## CuAgY (I4mm)
HSE12s results
mean density of states in a window of roughly ±0.2 eV centred on E_F: 0.357 states/eV per atom
average v_F: 6.239 10⁵ m/s

## B6AlP5As2 (R3m)
HSE06 results
theoretical band gap: 0.00 eV

## CoCu2In2 (P3m1), on the lattice of CoAu2In2
PBEsol results
avg. NN distance r_NN: 2.598 angstrom
first-shell ⟨d⟩ at the Cu site: 2.796 angstrom

## Na3ClBr2 (P-3m1)
PBEsol+SOC results
conduction-band effective mass: 0.33 m0

## w-BN (P63mc), +2.25% shear strain between [1-100] and [11-20]
r2SCAN results
avg. NN distance r_NN: 1.550 angstrom
minimum first-shell distance around N: 1.550 angstrom
distance from N to its farthest first-shell neighbor: 1.576 angstrom

## L12 Pt3Hf (Pm-3m)
LDA results
mean density of states in a window of roughly ±0.4 eV centred on E_F: 0.143 states/eV per atom

## MoWTaAs3 (R3)
GAM results
remark: doubtful: it relaxed to a cell whose proportions differ from the given one's by over 8%
formation energy from the elements: 0.17 eV/atom

## 2H-CuYO2
r2SCAN results
lowest zone-center optical phonon frequency (negative if imaginary): 37.09 cm⁻¹
average lattice thermal conductivity at 300 K: 20.74 W/m·K
phonon thermal conductivity perpendicular to the c-axis at 300 K: 17.94 W/m·K
c-axis κ_lat at 300 K: 26.35 W/m·K
orientation-averaged phonon thermal conductivity at 300 K for isotopically pure material: 21.08 W/m·K

## SrMgAuSiGe (C2221)
HSE06 results
formation energy from the elements: -0.51 eV/atom

## RhTiAs (F-43m), uniaxially strained by -1% along [111]
LAK results
theoretical minimum direct band gap: 1.954 eV

## potassium calcium triiodide (Cmcm)
mBEEF results
formation energy from the elements: -1.88 eV/atom

## Ca3BPO3 (P63/mmc)
r2SCAN+D4 results
remark: without LO-TO splitting
highest Γ-point phonon frequency: 1313 cm⁻¹

## PtSrBaI (P21/m)
HSE12 results
mean density of states in a window of roughly ±0.4 eV centred on E_F: 0.327 states/eV per atom
maximum zone-centre phonon frequency ω_max of the modelled cell: 133.4 cm⁻¹

## BeMgGe2As4 (I-4)
PBEsol results
elastic stiffness coefficient c13: 49.04 GPa
elastic stiffness coefficient c33: 100.7 GPa
elastic stiffness coefficient c44: 44.79 GPa
ν_H: 0.274
longitudinal sound velocity v_l (polycrystalline): 4.965 km/s
isotropic aggregate V_S: 2.771 km/s

## CdO (I4/m), +1.2% uniaxial strain along [100]
PBEsol results
theoretical minimum direct band gap: 0.237 eV
observed: unstrained CdO (rocksalt, Fm-3m): smallest direct gap 2.3 eV (optical band gap)

## fluorite-type lutetium dihydride (Fm-3m), strained +3% in shear between [001] and [110]
r2SCAN results
avg. NN distance r_NN: 2.147 angstrom
minimum first-shell distance around Lu: 2.147 angstrom
distance from Lu to its farthest first-shell neighbor: 2.178 angstrom

## PtLaSi (I41md), ε_biax = -1.5% in the (001) plane
PBEsol results
theoretical band gap: 0.00 eV
observed: unstrained PtLaSi (tI12, I41md): band gap 0 eV (a metal, no gap)

## Zn6Ti2Sc (P6/mmm)
HSE06 results
theoretical band gap: 0.00 eV

## In4ZnCdO8 (F-43m)
PET-OMAD-S (machine-learned potential) results
remark: without LO-TO splitting
highest Γ-point phonon frequency: 615 cm⁻¹

## Pt5Mn (Cmmm)
r2SCAN results
theoretical band gap: 0.00 eV

## HgCu2SiS4 (I-42m)
PBEsol+D3 results
atomic volume: 18.6 Å³/atom

## Pd2Co2Sr3BaN2 (Fmmm)
r2SCAN+SOC results
atomic volume: 20.8 Å³/atom

## ZnRhNb (I4mm)
r2SCAN results
mean density of states in a window of roughly ±0.2 eV centred on E_F: 0.641 states/eV per atom
average v_F: 2.927 10⁵ m/s
ħω_p (directional average): 3.366 eV
bare in-plane plasma frequency ω_p,ab: 3.263 eV
Drude plasma energy ħω_p along the c axis: 3.563 eV
orientation-averaged ρλ product: 15.45 10⁻¹⁶ Ω m²

## AlGa3InSb5 (R3m)
HISS results
theoretical band gap: 0.86 eV

## KHgBiF6 (P-6)
G0W0+BSE results
E_b (lowest direct exciton): 1.792 eV
lowest optically allowed excitonic transition energy: 5.453 eV
index of refraction at 589 nm (excitons included): 1.744

## Cu2La2Mg2Si3Ge (C2)
r2SCAN results
mean density of states in a window of roughly ±0.2 eV centred on E_F: 0.349 states/eV per atom

## Ti2LaKO6 (C2/m)
SevenNet-0 (machine-learned potential) results
atomic volume: 17.3 Å³/atom

## GeTiS2Se2 (P3m1)
rVV10 results
atomic volume: 21.7 Å³/atom

## AuPtY2 (Amm2)
r2SCAN results
formation energy from the elements: -1.17 eV/atom

## TiAgScS4 (Imma)
PET-OMAD-S (machine-learned potential) results
atomic volume: 19.9 Å³/atom

## MoNbHfN3 (P312)
PET-OMat-S (machine-learned potential) results
Voigt–Reuss–Hill shear modulus: 154.1 GPa
VRH Young's modulus: 391.5 GPa
elastic stiffness coefficient c11: 414.5 GPa
elastic stiffness coefficient c12: 173.1 GPa
elastic stiffness coefficient c13: 202.2 GPa
elastic stiffness coefficient c33: 625.3 GPa

## AlGa2In2Sb5 (I-4m2)
r2SCAN+rVV10 results
formation energy from the elements: -0.19 eV/atom